Simulation summary

Calculations on Bi2Ir2O7 (bismuth iridate) (#227) with DFT-r2SCAN yield a ΔEf of -1.13 eV atom⁻¹.
Calculations on WTiSi2C4 (#156) (P3m1-ordered, unlike-pair fraction 30%) with WC (remark: doubtful: it includes the strain energy of another functional's geometry) yield a ΔEf of 0.08 eV atom⁻¹.
Calculations on InSc2CSn (#123) with RPA@r2SCAN yield a ΔEf of -0.38 eV atom⁻¹.
With BEEF-vdW, we obtain for Pb3Zn2S2Te3 (#44) a ΔEf of -0.36 eV atom⁻¹.
Calculations on LaBi2 (Cmcm) with DFT-PBEsol yield a ΔEf of -0.78 eV atom⁻¹.
With DFT-PBEsol, we obtain for Sn2Cd3SeTe4 (#8) a ΔEf of -0.23 eV atom⁻¹.
Calculations on Ni2In (#164) with DFT-PBEsol yield a ΔEf of -0.08 eV atom⁻¹.
Calculations on CuIrNiAl (#47) with DFT-r2SCAN yield a ΔEf of -0.42 eV atom⁻¹.
With PET-OMat-S (machine-learned potential), we obtain for FeCu2Ga3 (#123) a ΔEf of -0.04 eV atom⁻¹.
Calculations on MgAg2Sn (#123) with LAK yield a ΔEf of 0.04 eV atom⁻¹.
With MACE-MPA-0 (machine-learned potential), we obtain for Hf6NO (P3) a ΔEf of -1.22 eV atom⁻¹.
Calculations on Sc4AgCu2Zn (#166) with DFT (LDA) yield a ΔEf of -0.29 eV atom⁻¹.
Calculations on LaCu3O4 (#223) with DFT-PBEsol yield a ΔEf of -1.45 eV atom⁻¹.
Calculations on Al3GaNPAs2 (Cm) with LAK yield a ΔEf of -0.62 eV atom⁻¹.
Calculations on Sr2Au2Bi (#71) with DFT-HSE06 yield a ΔEf of -0.76 eV atom⁻¹.
Calculations on Nb2PdS4 (#12) with DFT-HSE06 yield a ΔEf of -1.01 eV atom⁻¹.